[r²SCAN] ordered Hf₀.₅Zr₀.₅Ta₂ [F4̄3m, cubic], neutral tantalum-site vacancy, 24-atom cell: electronic density of states near the Fermi level (within about 0.4 eV) = 1.324 states/eV per atom
[MS-B86bl] Au₄Bi₃Sn₂ [C2/m, monoclinic]: computed band-gap energy = 0.00 eV
[HSE06] Rh₂Sr₃Zn [R3̄c, rhombohedral], strontium-site lanthanum, 1 in 12: electronic density of states near the Fermi level (within about 0.4 eV) = 0.374 states/eV per atom
[GAM] MnNi₃Pd [Cm, monoclinic]: net magnetization = 1.16 Bohr magnetons per atom